With DFT (r2SCAN), we obtain for W_Si close to the Si$_4$O$_5$N$_2$–Si(001) interface (1.4 Å into the amorphous Si4O5N2 from interface 2, at a site bonded to 1 N + 3 O, Fermi level at the VBM of Si, against bcc W and Si) (remark: one site in one model; includes a wider rearrangement of the stack; not checked against measurements) a formation energy, charge state +2 of 5.43 eV. Calculations on [Sb(C$_6$H$_4$O$_2$)(OH)$_4$]⁻(aq) (octahedral, singlet, ligand bound by 2 phenolic O; ligand, in any protonation state: catecholate) with ωB97M-V/SMD//B3LYP-D4 with no outer waters yield an E(HOMO) of -7.860 eV, an E$_{LUMO}$ (possibly a diffuse state) of 0.404 eV, an implicit-solvent free energy of solvation of -261.9 kJ/mol and an electric dipole moment with respect to the center of mass of 0.93 D. Calculations on a lone O$_2$ molecule on free-standing graphene with an O_4-divacancy complex, i.e. 4 rim atoms replaced by O (in its physisorption well) with r²SCAN+rVV10 yield a distance d$_{CM}$ along the surface normal from the sheet's mid-plane to the centre of mass of 2.69 Å, an in-plane separation between the molecular center of mass (COM) and the center of the defect of 0.86 Å, a molecular-axis tilt from the membrane normal of 79 deg, an atoms-in-molecules (AIM) net charge of the molecule of -0.05 e, a closest O(molecule)···C(sheet) contact of 3.05 Å and a minimum molecule-to-sheet O–O distance of 3.03 Å. Calculations on Se on As's site next to a vacancy of As in zinc-blende GaAs in F-43m (net spin 1 μB at charge +1 and 0 μB at charge 0) with hybrid DFT (HSE06) (remark: one charge is never the lowest (negative U)) yield a (0/+1) level relative to the valence band maximum of 0.36 eV and a donor ionization energy (0/+1) of 0.99 eV. With hybrid DFT (HSE06), we obtain for a regular Si-O bond near the interface of SiO$_2$ on 4H-SiC(11$\bar{2}$0) (0.2 Å into the 4H-SiC from interface 1, total charge 0, reaction: Si-O + H2O → Si-OH + H-O) (remark: one path at one site in one model; may include a change elsewhere in the stack; not checked against measurements) an energy change from the isolated neutral site and gaseous H$_2$O to the initial state of -0.06 eV and a TS energy referenced to the separated reactants, neutral site and gas-phase H$_2$O of 3.32 eV. Calculations on a surface W atom (bonded to O and 10 W, and to Cl of the adsorbate; 1.1 Å below the adsorbate-free surface's top heavy atom; one of 2 alike) beside the adsorbed product of the step MoO2Cl2 → MoO2Cl* + Cl* on half-monolayer (2×1) phase of O in triply coordinated sites on W(110) (coverage 0.88 per nm²) with r²SCAN ΔSCF on r²SCAN+rVV10 geometries (remark: its lab check passed, but had no case like this; the product may have lower forms) yield an E$_B$(W 4f7/2) (E$_F$ = 0, calibrated to one experimental line) of 31.59 eV, a ΔE$_B$(W 4f7/2) relative to the substrate line of 0.20 eV, an initial-state contribution to the substrate-referenced tungsten 4f7/2 binding-energy shift of 0.38 eV and a core-hole screening contribution to the W 4f7/2 BE shift relative to the substrate signal of -0.18 eV. Calculations on amorphous Mo60N15O25 (melt-quenched, atoms at rest) with r²SCAN + Kubo-Greenwood on PBEsol geometries (remark: this method missed its lab check on glasses; a learned potential made the glass) yield a ρ(T → 0) of 248 μΩ-cm. With DFT (r2SCAN), we obtain for an O atom (bonded to 3 In and 1 Zn; 3.59 Å from the defect) at interstitial H (charge -1; as a hydroxyl; nearest metals In at 2.5 Å, In at 2.5 Å, Zn at 2.5 Å, In at 2.6 Å and In at 2.7 Å) in a-InGaZnO (In:Ga:Zn = 5:1:3) (remark: such values missed their lab check; a learned potential made the glass; it may ionize in a larger cell; metals trap two of the electrons, and in HSE06 such forms are almost never as stable as charge +1; includes a lasting rearrangement of the glass) a ¹⁷O C_Q of -2.47 MHz and an asymmetry η$_Q$ of the quadrupole coupling tensor of 0.14.